DFT results

GaN (gallium mononitride), magnesium interstitial, defect charge of +2 by r2SCAN meta-GGA → interatomic separation r(Mg-N) for the 3 N atoms closest to Mg 2.03 Å, force constant k of the Mg–N stretch (3 nearest N atoms) 5.7 eV/Å², interatomic separation r(Mg-Ga) for the 3 Ga atoms closest to Mg 2.35 Å, force constant k of the Mg–Ga stretch (3 nearest Ga atoms) 8.8 eV/Å², distance from Mg to each of its 4th through 6th closest N neighbors 2.39 Å, Mg–N stretching force constant for the 4th to 6th nearest N atoms -0.8 eV/Å²
AlN (aluminium nitride), magnesium interstitial, defect charge of +2 by r2SCAN meta-GGA → interatomic separation r(Mg-N) for the 3 N atoms closest to Mg 2.00 Å, force constant k of the Mg–N stretch (3 nearest N atoms) 6.3 eV/Å², distance from Mg to each of its 4th through 6th closest N neighbors 2.27 Å, Mg–N stretching force constant for the 4th to 6th nearest N atoms -0.5 eV/Å², interatomic separation r(Mg-Al) for the 3 Al atoms closest to Mg 2.28 Å, force constant k of the Mg–Al stretch (3 nearest Al atoms) 10.5 eV/Å²
β-trisilicon tetranitride in P6_3/m, magnesium interstitial, defect charge of +2 by r2SCAN meta-GGA → interatomic separation r(Mg-N) for the 6 N atoms closest to Mg 2.38 Å